DFT results

La3Al2RhO9 in P-3m1 / DFT-r2SCAN / mean atoms-in-molecules (AIM) charge on La: 2.15 e / mean atoms-in-molecules (AIM) charge on Al: 2.60 e / mean atoms-in-molecules (AIM) charge on Rh: 1.38 e / mean atoms-in-molecules (AIM) charge on O: -1.45 e
Mo2CuGa5 in P-4m2 / DFT-r2SCAN / mean atoms-in-molecules (AIM) charge on Mo: 0.18 e / mean atoms-in-molecules (AIM) charge on Cu: -0.24 e / mean atoms-in-molecules (AIM) charge on Ga: -0.02 e
Zr4VFe5 in P4/mmm / DFT-r2SCAN / mean atoms-in-molecules (AIM) charge on Zr: 1.21 e / mean atoms-in-molecules (AIM) charge on V: 0.73 e / mean atoms-in-molecules (AIM) charge on Fe: -1.11 e
AgPbI3 in Cmc2_1 / r²SCAN+rVV10 / mean atoms-in-molecules (AIM) charge on Ag: 0.33 e / mean atoms-in-molecules (AIM) charge on Pb: 1.00 e / mean atoms-in-molecules (AIM) charge on I: -0.44 e